Calculated properties

gaseous AuMe3(PMe3)⁺, doublet, cation of: trimethyl(trimethylphosphine)gold by ωB97X-D3(BJ) → shortest Au-C distance (center to ligand) 2.062 Å, longest Au-C distance (center to ligand) 2.149 Å, Au-P distance 2.390 Å, smallest C-Au-C angle 87 degrees, largest C-Au-C angle 154 degrees, smallest C-Au-P angle 94 degrees
CHCCHCHCCHO adsorbed on W(110) by rev-vdW-DF2 → net Bader charge on the adsorbate -2.56 e, work function change on adsorption (one adsorbate per 1.14 nm²) -0.58 eV, highest harmonic wavenumber of the adsorbate 3029 cm-1